Simulation summary

formula & space group & system & method & result \\
\hline
MgGaAlSe4 & I-4 & under 1 GPa pressure & r2SCAN & change in cell volume -2.475 % \\
Zn2SbBr & P3m1 & +3% uniaxial deformation along [1-100] & PBE+D3(BJ) & mean atomic volume 29 Å3/atom \\